DFT results

Calculations on rhombohedral Mg2CdF6 (R-3, no. 148) with r²SCAN+rVV10 yield an energy of formation of -3.27 eV/atom. With DFT (r2SCAN), we obtain for Heusler Ru2FeSi an energy of formation of -0.46 eV/atom.